Calculated properties

| compound | case | theory | remark | result |
|---|---|---|---|---|
| am-InGaZnO4 | O atom (bonded to 1 In and 2 Ga; to 1 In, 2 Ga and 1 Zn without the defect; 2.75 Å from the defect) at an O vacancy holding one H (charge +1; as H on metal; the missing O was bonded to 1 In, 1 Ga and 1 Zn; nearest metals Zn at 1.9 Å, Ga at 2.0 Å, In at 2.2 Å, Ga at 2.6 Å and Ga at 2.9 Å) | HSE06 on r2SCAN geometries | such values missed their lab check; a learned potential made the glass | nuclear quadrupole coupling constant C_Q of ¹⁷O 4.94 MHz |
| amorphous In-Ga-Zn oxide (In:Ga:Zn = 1:1:4) | O atom (bonded to 4 Zn; 2.76 Å from the defect) at an O vacancy holding two H (charge 0; as two H on metals; the missing O was bonded to 2 Ga and 1 Zn; nearest metals Zn at 1.9 Å, Ga at 1.9 Å, Ga at 2.1 Å, Ga at 3.0 Å and Ga at 3.1 Å) | DFT (r2SCAN) | such values missed their lab check; a learned potential made the glass; includes a lasting rearrangement of the glass | nuclear quadrupole coupling constant C_Q of ¹⁷O -1.96 MHz; η (EFG) 0.48 |
| a-In–Ga–Zn–O with cation ratio In:Ga:Zn = 3:2:1 | O atom (bonded to 3 In and 1 Zn; 3.00 Å from the defect) at an O vacancy holding one H (charge +1; as H on metal; the missing O was bonded to 2 In and 2 Ga; nearest metals In at 2.0 Å, Ga at 2.3 Å, In at 2.3 Å, Ga at 2.4 Å and In at 2.9 Å) | DFT (r2SCAN) | such values missed their lab check; a learned potential made the glass | nuclear quadrupole coupling constant C_Q of ¹⁷O -2.62 MHz; η (EFG) 0.49 |
| a-In–Ga–Zn–O with cation ratio In:Ga:Zn = 2:1:3 | O atom (bonded to 1 In and 3 Zn; 3.36 Å from the defect) at interstitial H (charge +1; as a hydroxyl; nearest metals In at 2.3 Å, Zn at 2.5 Å, In at 2.6 Å, Zn at 3.0 Å and In at 3.1 Å) | DFT (r2SCAN) | such values missed their lab check; a learned potential made the glass | nuclear quadrupole coupling constant C_Q of ¹⁷O 1.82 MHz; η (EFG) 0.84 |
| a-In–Ga–Zn–O with cation ratio In:Ga:Zn = 1:1:2 | O atom (bonded to 2 In and 2 Zn at 2.01 to 2.31 Å), pristine structure from quench run 4 | LAK on r2SCAN geometries | such values missed their lab check; a learned potential made the glass; the sign means little, as η is near 1 | nuclear quadrupole coupling constant C_Q of ¹⁷O -2.94 MHz |
| amorphous ternary oxide containing indium and zinc in a mole ratio of 1 to 5 | O atom (bonded to 4 Zn; 3.47 Å from the defect) at interstitial H (charge +1; as a hydroxyl; nearest metals Zn at 2.4 Å, Zn at 2.5 Å, Zn at 2.6 Å, Zn at 2.6 Å and Zn at 2.7 Å) | DFT (r2SCAN) | such values missed their lab check; a learned potential made the glass; includes a lasting rearrangement of the glass; the sign means little, as η is near 1 | nuclear quadrupole coupling constant C_Q of ¹⁷O -0.92 MHz; η (EFG) 1 |
| amorphous In-Ga oxide (In:Ga = 1:1) | O atom (bonded to 2 In and 1 Ga; 3.75 Å from the defect) at an O vacancy holding one H (charge -1; as H on metal; the missing O was bonded to 3 In; nearest metals In at 1.7 Å, In at 1.9 Å, In at 2.4 Å, Ga at 3.4 Å and In at 3.4 Å) | DFT (r2SCAN) | such values missed their lab check; a learned potential made the glass; metals trap two of the electrons, and in HSE06 such forms are almost never as stable as charge +1 | nuclear quadrupole coupling constant C_Q of ¹⁷O 3.42 MHz; η (EFG) 0.81 |
| a-In–Ga–Zn–O with cation ratio In:Ga:Zn = 2:1:2 | O atom (bonded to 4 In; to 3 In without the defect; 2.79 Å from the defect) at an O vacancy (charge 0; the missing O was bonded to 3 In and 1 Ga; nearest metals Ga at 1.8 Å, In at 2.0 Å, In at 2.4 Å, In at 2.5 Å and Ga at 3.5 Å) | HSE06 on r2SCAN geometries | such values missed their lab check; a learned potential made the glass | nuclear quadrupole coupling constant C_Q of ¹⁷O -3.60 MHz |